compound, symmetry, system, method, remark, result
ZrN, No. 225, "V_Zr–P complex, P adjacent to 1 N", r2SCAN, -, lowest of the three local vibrational mode energies of P (host atoms fixed) 32 meV; intermediate ħω of the three localized P modes in a rigid host lattice 32 meV; highest P vibrational frequency ħω in the rigid-lattice approximation 58 meV
amorphous phase of In-Ga-Zn-O with 2:3:1 cation stoichiometry, -, "O atom (neighbours Ga at 1.89 Å (which has 4 O), Ga at 1.97 Å (4 O), In at 2.20 Å (5 O); 1.97 Å from the defect) at an O vacancy (charge +2; the missing O was bonded to 1 In and 2 Ga; nearest metals Ga at 2.0 Å, In at 2.0 Å, Ga at 3.0 Å, Ga at 3.1 Å and Ga at 3.5 Å)", LAK ΔSCF on r2SCAN geometries, "not checked against measurements; a learned potential made the glass; without the cell's charged background, about 0.2 eV higher per unit of positive charge", "O 1s chemical shift in binding energy, referenced to the average of all O sites in the defect-free film 0.69 eV"
Ir(111) clean surface, -, "reaction O2 → O* + O* (dissociative adsorption), surface cell area 1.02 nm²", RPBE//r2SCAN+rVV10, r2SCAN+rVV10 missed its lab check on barriers, activation energy from the adsorbed state 0.19 eV; E_TS − E(separated reactants) -0.51 eV
the transition state of the gas-phase abstraction Ir(Me-amd)(CO)2 + H → Ir(CH3NC(CH3)NCH2)(CO)2 + H2, -, "doublet path; Me-amd: N,N'-dimethylacetamidinate", ωB97X-D3(BJ), -, C-H distance (breaking bond) 1.26 Å; C–H Mayer BO (bond being broken) 0.62; forming-bond distance r(H–H) 1.06 Å; Mayer bond-order index for the developing H-H bond 0.36
BP (F-43m) with a substitutional germanium concentration of 1.3×10²¹ cm⁻³ (3.12% of the boron sublattice), -, "neutral dopants in a periodic supercell, undoped r2SCAN lattice parameters, without SOC", LAK on r2SCAN geometries, not checked against measurements, free-electron count per dopant 1
aqueous-phase H2O + SiH3-SiH3 step cleaving the Si-Si bond (cluster representation of silicon), -, "etchant at 1 mol/L, no additional explicit waters, direct adduct-free path", r2SCAN-D4/SMD//B3LYP-D4, this method missed its lab check; a structure keeps a stray imaginary mode, free energy of the pre-reaction complex with respect to the isolated reactants at 25 °C 10.3 kJ/mol
"hydroxylated β-Ga2O3(010), with 5.8 terminal OH and 5.8 bridging OH per nm²", -, "Ga atom (in CH4GaO; bonded to O and C, and to 2 O of the surface) of the adsorbed product of the step O-GaMe2* + H2O → O-GaMe(OH)* + CH4 (earlier: GaMe3 binds at O-H and loses Me as CH4), coverage 0.73 per nm²", r2SCAN ΔSCF on r2SCAN+rVV10 geometries, "its lab check passed, but had no case like this; the product may have lower forms", Ga 2p3/2 chemical shift referenced to the substrate's own Ga 2p3/2 line 0.49 eV; initial-state contribution to the Ga 2p3/2 core-level shift relative to the substrate peak 0.42 eV; final-state component of the Ga 2p3/2 CLS (referenced to the substrate line) 0.07 eV
"CHCCHCC* → CHCC* + CHC* on the (110) face of CoAl, Al/Co-terminated, with 6.6 O nm⁻² preadsorbed", -, 0.91 nm² surface supercell, rev-vdW-DF2, "this method missed its lab check on clean surfaces' barriers; the layer rearranges into a higher form than its reference, and a lower one may exist; the barrier may be far too high, as the top wasn't joined to the reactant; no saddle, as the path falls straight to the products", "forward barrier on the proposed reaction coordinate, measured from the adsorbed reactant 1.41 eV; ΔE from the separately adsorbed products to the top of the proposed path 1.78 eV"
the reaction CHCHCHCCCH* → CHCHCHCC* + CH* on Si-terminated hexagonal MoSi2(10-11), -, -, r2SCAN+rVV10//rev-vdW-DF2, not checked against measurements, "reaction energy E_rxn, non-interacting separate adsorbates -0.36 eV"
B out-diffusion at the (111) face of ferromagnetic nickel, -, "2.1 B atoms/nm², from the lowest-energy site at a depth of 2.15–4.3 Å to the lowest-energy site within 2.15 Å below the surface", RPBE + harmonic transition-state theory on rescaled rev-vdW-DF2 geometries and vibrations, not checked against measurements, rate constant at 200 °C expressed as log₁₀(k/s⁻¹) -1.6; rate constant at 300 °C expressed as log₁₀(k/s⁻¹) 1.0; rate constant at 400 °C expressed as log₁₀(k/s⁻¹) 2.9
α-quartz SiO2(10-10) with 7.6 vicinal silanols per 100 Å², -, "etch step (*O)2SiF2 + HF(g) + NH3(g) → (*O)SiF3 + *OH + NH3(g) (HF breaking the Si-O back bond, with NH3 as the proton's relay; once the site has reacted with 1 HF), 1.31 nm² supercell", RPBE//r2SCAN+rVV10, not checked against measurements, ΔE (separated reactants → separated products) 0.16 eV; reaction energy ΔE at the most favourable site found (isolated reactants to isolated products) -0.34 eV; reaction energy from separated reactants to adsorbed products 0.04 eV
Aurivillius-phase SrBi2Ta2O9, No. 36, Cd replacing Sr (Cd_Sr), r2SCAN, this charge state isn't settled, "closest cadmium–oxygen distance, charge state +2 2.25 Å; off-center displacement of Cd (charge state +2) 0.32 Å; closest cadmium–oxygen distance, charge state +1 2.30 Å; off-center displacement of Cd (charge state +1) 0.13 Å"
a single N adatom on Re(0001), -, -, transition-state theory on r2SCAN+rVV10, this method missed its lab check on barriers, hop frequency per pathway in the easiest direction at 25 °C 1500 s⁻¹; hop frequency per pathway in the easiest direction at 100 °C 140000 s⁻¹; hop frequency per pathway in the easiest direction at 250 °C 2.5e+07 s⁻¹; hop frequency per pathway in the easiest direction at 400 °C 4.5e+08 s⁻¹
TS2 structure on the Y–O cleavage pathway of YF2(H2O)-OY(OH)2(H2O) (a molecular model of Y2O3) reacting with HF in water, -, "3 further explicit waters, etchant at 1 mol/L, a path on which the metal first binds the new group; at this point: Y-O breaks", B3LYP-D4/C-PCM, -, Y–O distance to the leaving group 3.261 Å; modulus of the imaginary frequency ω_i 70 cm⁻¹
surface step Rh(acac)(CO)2* → Rh(CO)2* + acac* on the rhodium (211) surface predosed with 7.9 O per nm², -, "1.78 nm² cell, acac: acetylacetonate", RPBE//rev-vdW-DF2, "the surface itself rearranges; DFT didn't follow the whole path; the reactant is unbound in this method, so this means little", reaction barrier measured from the adsorbed reactant 1.32 eV
N2H4* → NH2NH* + H* on Ru(10-15) precovered with 1.2 dmbd nm⁻², -, "1.69 nm² cell, dmbd: 2,3-dimethylbutadiene", optB88-vdW//rev-vdW-DF2, the same calculation in rev-vdW-DF2 missed its lab check on clean surfaces' barriers, reaction barrier measured from the adsorbed reactant 0.66 eV; reverse reaction barrier with respect to separately adsorbed products 1.18 eV